Calculated properties

We ran r2SCAN+SOC on Vac(C)^{0} (next to 6 Hf) in tetragonal C2Hf3N2Ti in No. 123 (32-site supercell) and found that its DOS within ~0.4 eV of EF is 0.320 states/eV per atom.

When rhombohedral Co3IrLa2 in No. 166 is calculated with r²SCAN (remark: doubtful: the cells may be in different spin or electronic states, so their differences needn't come from the stated change), the ΔE_mix vs. Fd-3m LaIr2 and Fd-3m LaCo2 is 50.52 meV atom⁻¹.

We ran GGA-PBEsol on Cl(B) in rhombohedral BY in No. 166 (site fraction 1/14) (remark: doubtful: this method may have relaxed the cell to another structure than the given one) and found that its substitution energy is 1.07 eV.

When the (101) surface of LiLuF4 in I41/a (9.2 Å film) is calculated with DFT-LDA, the ionisation energy is 8.24 eV.

We ran r²SCAN on orthorhombic GeMn2 in No. 69 and found that its volume is 15.3 Å3/atom.

When the laurionite-type HIOSr(0 1 0) surface (10.5-Å-thick slab) is calculated with TASK, the ionisation energy is 5.42 eV.

When a (110) film of CaSnSr (approximately 11 Å thick, with Mg on the outermost Ca sites) is calculated with HSE, the electron affinity χ is 2.85 eV.

When orthorhombic K2PtSb2 in No. 63 is calculated with r²SCAN, the theoretical band-gap energy is 0.61 eV.